Calculated properties

- low-density amorphous InGaZnO4 (5.53 g/cm³), O atom (neighbours Ga at 1.88 Å (which has 4 O), In at 2.04 Å (4 O), In at 2.07 Å (5 O); 2.35 Å from the defect) at an O vacancy (charge +2; the missing O was bonded to 2 In and 1 Ga; nearest metals In at 2.1 Å, In at 2.5 Å, Ga at 2.6 Å, Ga at 3.2 Å and Zn at 3.6 Å), 1 eV broadening, energy scale calibrated to ZnO's measured peak: r2SCAN with half a core hole (remark: not checked against measurements; a learned potential made the glass; includes a lasting rearrangement of the glass) peak cross-section of the O K-edge absorption (1st of 3 peaks) 1.22 Mb, peak cross-section of the O K-edge absorption (2nd of 3 peaks) 0.89 Mb, peak cross-section of the O K-edge absorption (3rd of 3 peaks) 0.65 Mb
- amorphous indium zinc oxide with an atomic In:Zn ratio of 1:5, O atom (neighbours Zn at 1.89 Å (which has 4 O), Zn at 1.95 Å (4 O), Zn at 1.98 Å (4 O), Zn at 2.05 Å (4 O); 3.9 Å from the defect) at an O vacancy (charge +2; the missing O was bonded to 2 In and 2 Zn; nearest metals In at 2.2 Å, Zn at 2.2 Å, In at 2.4 Å, Zn at 2.5 Å and Zn at 3.2 Å), 1 eV broadening, energy scale calibrated to ZnO's measured peak: r2SCAN with a full core hole (remark: not checked against measurements; a learned potential made the glass; the structure isn't a minimum in HSE06) peak cross-section of the O K-edge absorption (1st of 2 peaks) 1.17 Mb, peak cross-section of the O K-edge absorption (2nd of 2 peaks) 0.41 Mb
- amorphous In-Ga-Zn-O (In:Ga:Zn = 1:4:1), O atom (neighbours Ga at 1.88 Å (which has 4 O), Ga at 1.93 Å (4 O), In at 2.31 Å (6 O); 2.22 Å from the defect) at an O vacancy (charge +2; the missing O was bonded to 1 Ga and 2 Zn; nearest metals Ga at 2.2 Å, Zn at 2.4 Å, Zn at 2.6 Å, Ga at 3.2 Å and Ga at 3.5 Å), 1 eV broadening, energy scale calibrated to ZnO's measured peak: LAK with a full core hole on r2SCAN geometries (remark: not checked against measurements; a learned potential made the glass; includes a lasting rearrangement of the glass) peak cross-section of the O K-edge absorption (1st of 3 peaks) 0.90 Mb, peak cross-section of the O K-edge absorption (2nd of 3 peaks) 0.76 Mb, peak cross-section of the O K-edge absorption (3rd of 3 peaks) 0.74 Mb
- amorphous In-Ga oxide (In:Ga = 1:2), O atom (neighbours Ga at 1.90 Å (which has 5 O), Ga at 1.91 Å (5 O), In at 2.15 Å (5 O)), defect-free, quenched sample 5, 1 eV broadening, energy scale calibrated to ZnO's measured peak: r2SCAN with half a core hole (remark: not checked against measurements; a learned potential made the glass) peak cross-section of the O K-edge absorption (1st of 3 peaks) 1.06 Mb, peak cross-section of the O K-edge absorption (2nd of 3 peaks) 0.73 Mb, peak cross-section of the O K-edge absorption (3rd of 3 peaks) 1.03 Mb